Computed values

We ran r2SCAN meta-GGA on B2 F2 Ge1 O3 (P31m) and found that its volume is 10 Å³ per atom.
When Cd1 Mn1 Te2 (R3m) is calculated with r2SCAN+rVV10, the formation energy is -0.5 eV per atom.
We ran r2SCAN meta-GGA on As1 Gd1 Zr1 (I4/mmm) and found that its volume is 23 Å³ per atom.
We ran r2SCAN meta-GGA on Ba1 H1 P1 Zn1 (P4/nmm) and found that its electronic permittivity by r2SCAN is 7.49.
When Os1 Sb1 Ta1 (F-43m) is calculated with r2SCAN meta-GGA, the shear modulus is 84 GPa and the Young's modulus is 221 GPa.
When O2 Pb1 Pd1 (Imma) is calculated with HSE06 hybrid DFT, the calculated band gap is 1.0 eV.
In the lab, Mn3 O4 (I41/amd) shows a cohesive energy of 4.7774 eV per atom (298 K). In the lab, Mn3 O4 (hausmannite, I41/amd) shows a density of 4.873 g/cm³ (298 K, X-ray cell volume). We ran r2SCAN meta-GGA on Mn3 O4 (Cmcm) and found that its density is 5.51 g/cm³, its cohesive energy is 5.00 eV/atom and its states at Fermi level is 0.17 per eV per atom.
When ordered Ba₀.₅Sr₀.₅S (P4/nmm) is calculated with r2SCAN+rVV10, the formation energy is -2.4 eV per atom.